* H at a subsurface interstitial site of W(100), 1.2 hydrogen atoms per nm², in the most stable of the sites lying up to 2.15 Å under the surface: BEEF-vdW on rescaled rev-vdW-DF2 geometries (remark: the same calculation in rev-vdW-DF2 missed its lab check on pure metals) absorption energy per H atom with respect to H₂ gas (negative when exothermic) 0.94 eV, E − E(H on surface) 1.72 eV
* Co/Si-terminated CoSi(100) with N in a subsurface interstitial position, 1.3 × 10¹⁴ N atoms/cm², most stable position in the 2.15–4.3 Å depth range: rev-vdW-DF2 (remark: this method missed its lab check on pure metals; the clean slab may be magnetic) reaction energy ΔE for NH₃(g) → absorbed N + 3/2 H₂(g) (ΔE < 0 exothermic) 2.99 eV
* atomic nitrogen incorporated interstitially just below the Al-terminated (110) facet of Al₃Ti, 1.4 nitrogen atoms per nm², in the most stable of the sites lying up to 2.15 Å under the surface: rev-vdW-DF2 (remark: this method missed its lab check on pure metals) reaction energy ΔE for NH₃(g) → absorbed N + 3/2 H₂(g) (ΔE < 0 exothermic) -0.61 eV, E − E(N on surface) -0.06 eV
* atomic nitrogen incorporated interstitially just below the Al-terminated (100) facet of NiAl, 1.5 nitrogen atoms per nm², in the most stable of the sites lying up to 2.15 Å under the surface: r²SCAN+rVV10 on rescaled rev-vdW-DF2 geometries (remark: the same calculation in rev-vdW-DF2 missed its lab check on pure metals; the clean slab may be magnetic) reaction energy ΔE for NH₃(g) → absorbed N + 3/2 H₂(g) (ΔE < 0 exothermic) 1.81 eV
* Ni/Si-terminated NiSi(010) with O in a subsurface interstitial position, axes b < a < c, 1.7 O atoms/nm², most stable site up to 2.15 Å deep: rev-vdW-DF2 (remark: this method missed its lab check on pure metals) E_abs (O reference: H₂O(g) − H₂(g), exothermic if < 0) 1.69 eV, E − E(O on surface) 2.85 eV
* atomic oxygen incorporated interstitially just below the Sc-terminated (010) facet of ScSi, c < a < b axes, O loading 1.7 atoms/nm², preferred subsurface site, depth 0–2.15 Å: rev-vdW-DF2 (remark: this method missed its lab check on pure metals; run without spin, though it may be magnetic) E_abs (O reference: H₂O(g) − H₂(g), exothermic if < 0) -0.61 eV, E − E(O on surface) 0.88 eV
* atomic boron incorporated interstitially just below the Si-terminated (011) facet of PtSi, axes b < a < c, 1.3 B atoms/nm², most stable site up to 2.37 Å deep: BEEF-vdW on rescaled rev-vdW-DF2 geometries (remark: the same calculation in rev-vdW-DF2 missed its lab check on pure metals; a host atom moved far off its site) reaction energy ΔE for BH₃(g) → absorbed B + 3/2 H₂(g) (ΔE < 0 exothermic) 0.94 eV
* S at a subsurface interstitial site of Pd(100), 1.6 × 10¹⁴ S atoms/cm², most stable position in the 2.15–4.3 Å depth range: BEEF-vdW on rescaled rev-vdW-DF2 geometries (remark: the same calculation in rev-vdW-DF2 missed its lab check on pure metals) E_abs (S reference: H₂S(g) − H₂(g), exothermic if < 0) 0.07 eV, E − E(S on surface) 2.13 eV